Computed values

crystal  space group  system  theory  remark  result
In-Bi compound In4Bi  C2/m  (010) slab, film thickness 7.0 Å  HSE  doubtful  work function φ 4.02 eV
CaLaZn  I4mm  (100) surface, 9.0 Å film  BEEF-vdW  -  DOS within ~0.2 eV of EF 1.255 states/eV per atom
Nb-Sn compound Nb10Sn7  P-31m  -  GGA-PBEsol  -  DOS within ~0.4 eV of EF 0.654 states/eV per atom
Rb2NaNiF6  Fm-3m  (110) surface, 11.8 Å film  GGA-PBEsol  doubtful  work function φ 5.62 eV